Calculated properties

| compound | space group | system | theory | remark | result |
|---|---|---|---|---|---|
| amorphous multicomponent oxide with In, Ga and Zn cations in a mole ratio of 2:1:3 | - | In atom (with a share of the trapped electrons; neighbours O at 2.10, 2.16, 2.18 and 2.20 Å; nearest metal Zn at 3.10 Å; 1.94 Å from the defect) at an O vacancy (charge 0; the missing O was bonded to 3 In and 1 Zn; nearest metals Zn at 1.9 Å, In at 1.9 Å, In at 2.1 Å, In at 2.3 Å and Ga at 3.3 Å) | HSE06 on r²SCAN geometries | such values missed their lab check, which had only other elements; a learned potential made the glass | ¹¹⁵In nuclear quadrupole coupling constant (C_Q) -143 MHz; η_Q 0.74 |
| clean Cu₂O(111) slab | - | surface Cu atom (bonded to 2 O; 1.1 Å below the adsorbate-free surface's top heavy atom; one of 2 alike) beside reacted AlMe3 (split into CH3Al (on O), CH3 (on O) and CH3CuO (with CuO from the slab, with no bond to the surface)), surface coverage 0.81 nm⁻² | r²SCAN+rVV10 | another termination may be more stable; the surface is metastable, as it has a lower form; includes a rearrangement of the slab; other products may be lower | smallest bonded Cu–O distance 1.87 Å; longest Cu–O bond 1.91 Å |
| tetragonal SrTiO3 | I4/mcm | Au on Ti's site, charge 0, spin 1/2, about C1 symmetry, nucleus: Ti with 6 O at 1.83 to 2.02 Å, 3.95 Å from the atom with the most spin | r²SCAN on HSE06 geometries | hardly checked against measurements for such a metal; this charge is never the stable one; some of the distortion may be the host's own; in a test radical the isotropic part was over 25% off the all-electron value | isotropic hyperfine parameter a for ⁴⁷Ti -14.6 MHz; dipolar hyperfine constant T for ⁴⁷Ti (A∥ = a_iso + 2T) -2.35 MHz |
| bond-breaking step that turns adsorbed AlH(CH₃) into adsorbed Al(CH₃) plus hydrogen adatom on Al/Ru-terminated RuAl(110) | - | - | rev-vdW-DF2 | this method puts whole depositions too far uphill | reaction energy at infinite separation of the adsorbed species 0.09 eV |
| B diffusion away from the bulk at the Al-terminated Al₃Ti(110) surface | - | 1.4 × 10¹⁴ B atoms/cm², migration from the most favorable site 2.15–5 Å deep to the most favorable one no deeper than 2.15 Å | rev-vdW-DF2 | not checked against measurements | effective barrier for the overall process, ZPE not included 1.08 eV; ΔZPE‡ -0.01 eV; kinetic prefactor (300 °C) 6.7e+12 s⁻¹ |
| interstitial C near the interface of nitrided SiO₂ on 4H-SiC(112̄0) | - | depth 0.1 Å in a-SiO₂ from interface 2, q = +2: 1 H, 1 N and 1 Si neighbours, q = -2: 1 O and 2 Si neighbours | HISS | one site in one model; the defect moves or rebonds away from this site; the same calculation in HSE06 missed its lab check | disproportionation energy U_eff for 2 D^q → D^(q+1) + D^(q−1), q = +1 0.04 eV |
| CH₃CH(CH₃)NCHCH₃* → CH₃CH(CH₃)NCCH₃* + H* step on a η2-CuAl(001) slab with Al/Cu termination, Miller indices referred to axes b < c < a | - | - | rev-vdW-DF2 | not checked against measurements | reaction energy at infinite separation of the adsorbed species 0.11 eV |
| MoCl₅ + CH₃C(O)OH → Mo(CH₃C(O)O)Cl₄ + HCl (protonolysis, gas phase) | - | - | collision-limit rate theory on PW6B95-D3(BJ)//ωB97X-D3(BJ) (ωB97X-V for some structures) | the same calculation in ωB97M-V missed its lab check on rates; no saddle was found, and the real rate may be far lower | log10 k_∞ at 100 °C (upper limit, k_∞ in cm³ molecule⁻¹ s⁻¹) -9.5; log10 k_∞ at 200 °C (upper limit, k_∞ in cm³ molecule⁻¹ s⁻¹) -9.6; log10 k_∞ at 300 °C (upper limit, k_∞ in cm³ molecule⁻¹ s⁻¹) -9.7; log10 k_∞ at 400 °C (upper limit, k_∞ in cm³ molecule⁻¹ s⁻¹) -9.8 |
| hydroxylated (11̄02) surface of α-Al₂O₃, with 4.1 terminal and 4.1 bridging OH per square nanometre | - | ordered monolayer of the aminosilane C12H29NSi (O-H* + R-SiMe2(NMe2) → O-SiMe2R* + HNMe2, R = octyl), 2.05 molecules/nm², 1 per cell | rev-vdW-DF2 | this kind of calculation missed its lab check; such changes were mostly too negative | work function change upon coating (vacuum level shift, no band bending) 0.20 eV |
| monolayer H-WTe₂ on a polar CuInP₂S₆ monolayer | - | √3×√3 on 1×1 cells, rotated by 30°, the polar layer strained to fit, the polar layer's dipole towards H-WTe2, which lies on its side with the Cu | optB86b-vdW | not checked against measurements | electrostatic potential jump across the slab, top minus bottom vacuum 0.574 V |
| the product complex of the gas-phase protolysis Rh(CH2CHCHCH2)Cp + CH3OH → Rh(CH2CHCHCH2)(CH3O) + CpH | - | singlet | r²SCAN-D4//ωB97X-D3(BJ) | not checked against measurements | ΔH(298 K) relative to separated reactants 69.3 kJ mol⁻¹ |
| amorphous In-Ga-Zn oxide (In:Ga:Zn = 1:4:1) | - | Ga atom (with a share of the trapped electrons; neighbours O at 1.97, 2.01 and 2.04 Å; nearest metal Zn at 2.90 Å; 1.65 Å from the defect) at an O vacancy with one H 3.1 Å away (charge -1; as H on metal; the missing O was bonded to 3 Ga; the metals nearest to the vacant site are Ga at 1.6 Å, Ga at 2.3 Å, Ga at 2.6 Å, Ga at 3.0 Å and Zn at 3.2 Å) | DFT (r2SCAN) | not checked against measurements; a learned potential made the glass; it may ionize in a larger cell; metals trap two of the electrons, and in HSE06 such forms are almost never as stable as charge +1; includes a lasting rearrangement of the glass; without the cell's charged background, about 0.2 eV higher per unit of positive charge; with the core hole its sign may differ | initial-state contribution to the Ga 1s binding energy shift from the average over Ga atoms in the defect-free film -0.57 eV; Ga 1s binding energy shift without final-state effects, relative to the same atom in the absence of the defect -0.89 eV |
| planar-constrained layered-hexagonal ZnO:S (S on 4.17% of anion sites) | - | fully relaxed Zn₄₈O₄₆S₂ supercell | DFT (LDA) | not checked against measurements | energy referenced to the wurtzite polymorph 145.0 meV per formula unit |
| 4H-silicon carbide | P6₃mc | sulfur-titanium pair (SC–TiSi), 4H polytype, charge +1, spin 1/2, on the quasi-cubic site of C and the quasi-cubic site of Si, about Cs symmetry, nucleus: Si with 4 C at 1.83 to 1.91 Å, 3.23 Å from the atom with the most spin, mean of 2 alike | PBEsol on HSE06 geometries | not fully relaxed | site spin magnetisation (Voronoi-cell integration) 0.007 electrons |
| luzonite Ga₀.₇₅Al₀.₂₅As | - | strontium atom occupying an aluminum lattice site (SrAl), ordered phase of the alloy | G0W0 from r²SCAN + r²SCAN relaxation energies | a lower state may be missing; not converged with the cell's size; not checked against measurements | E(0/-) - E_VBM 0.47 eV |
| O-covered Mo(110) (2×1, 0.5 ML, threefold hollows) | - | band of the symmetric N-C stretch of CH3 bonded to N (one mode per cell) at the reacting site after the step SiMe3(NMe2) → SiMe3* + NMe2*, 1.1 nm² per periodic cell | DFT (PBEsol) | the product may have lower forms | average bond length for the stretching mode 1.461 Å |
| amorphous SiO2 with 4.1 F per nm² | - | C atom (bonded to 3 H and C; one of 6 alike) of intact adsorbed Mo(NtBu)2(NMe2)2, coverage 0.69 per nm² | r²SCAN+rVV10 | one small patch, and a learned potential made the glass; the surface is metastable, as it has a lower form | bond distance R(C–H) 1.09 Å; r(C-C) 1.53 Å; height above the topmost non-hydrogen atom of the adsorbate-free surface 2.5 Å |
| reaction AlH3(N(CH3)3)* → AlH2(N(CH3)3)* + H* on Ir(111) precovered with 2.5 Me-amd per nm² | - | 1.61 nm² cell, Me-amd: N,N'-dimethylacetamidinate | harmonic transition-state theory on RPBE//rev-vdW-DF2 | it may split as it lands; may be too fast, as any rise to the separated fragments isn't counted | log10(k_f/s⁻¹) at 200 °C 5.5; log10(k_f/s⁻¹) at 300 °C 6.9; log10(k_f/s⁻¹) at 400 °C 7.9 |
| gas-phase reaction CHCCHCCO → CHCCHC + CO | - | - | ωB97M(2)//PBE0-D3(BJ) | not checked against measurements; a species has a lower, rearranged form | molar reaction enthalpy at 298 K 393.6 kJ mol⁻¹ |
| H₁₂Si₁₀₈ model of a-Si:H with 10% H | - | reaction Si-H + H2S → Si-SH + H2 of one molecule with one Si-H bond, at one 1.49 Å bond picked for a low transition state, with the attacked Si bonded to 1 H and 3 Si, and the leaving H to 1 Si, in the product | r²SCAN+rVV10 | a learned potential made the glass | interatomic distance from the attacked Si center to the S of the reacting molecule 2.20 Å |
| the aqueous cleavage of the Zr-O bond of Zr(OH)3-OZr(OH)3 (a cluster model of ZrO2) by H2PO4⁻ | - | 3 further explicit waters, etchant at 1 mol/L, a path on which the metal first binds the new group | ωB97M-V/SMD//B3LYP-D4 | this method missed its lab check; the change with temperature is unreliable; the metal has fewer neighbors than in many solids, so may react far more easily than its film; the metal may hold too few waters; ωB97M-V's barriers on metals are below measured ones; forms with a further bridge, which can be much lower, were left out | Gibbs free energy barrier at 80 °C (largest rise from the reactants or any preceding minimum) 46.0 kJ mol⁻¹; log10 of the pseudo-first-order Eyring rate constant per bond in s⁻¹ at 80 °C and 1 mol/L etchant 6.1; Gibbs free energy barrier at 160 °C (largest rise from the reactants or any preceding minimum) 45.8 kJ mol⁻¹; log10 of the pseudo-first-order Eyring rate constant per bond in s⁻¹ at 160 °C and 1 mol/L etchant 7.4 |
| TaN (tantalum nitride) | Fm3̄m | freestanding nanowire (growth direction [100], diameter 0.99 nm), 32 atoms/cell, cell formula Ta₁₆N₁₆, 300 K, I ∥ wire axis | PBEsol + non-self-consistent spin-orbit coupling on rescaled r²SCAN geometries | not checked against measurements; functionals differ widely on its moments | ballistic conductance at -0.2 eV relative to the Fermi level 9.01 G₀; ballistic conductance at -0.1 eV relative to the Fermi level 8.65 G₀; ballistic conductance at +0.1 eV relative to the Fermi level 7.87 G₀; ballistic conductance at +0.2 eV relative to the Fermi level 8.26 G₀ |
| Mo2N | I41/amd | Pt on N's site | DFT (r2SCAN) | not checked against measurements; the host's order may not be its lowest; the perfect host can distort, which makes this less sure; the ideal crystal is unstable in this method | Pt impurity formation energy, referenced to bulk Pt and N₂ 5.85 eV |
| V interstitial in a-W₃₉Si₂₃N₃₈ | - | optimized from starting points in the largest free-volume pockets, avg. over sites | DFT (r2SCAN) | a learned potential made the glass | Bader charge of V at the saddle point of the lowest-barrier hop 1.28 e; V_Bader(V) at the lowest-barrier saddle point 10.8 Å^3; on-site magnetic moment of vanadium at the saddle point of the lowest-activation-energy hop 1.60 Bohr magnetons; d_min(V–X), X = any atom, at the lowest-energy-barrier saddle point 1.94 Å |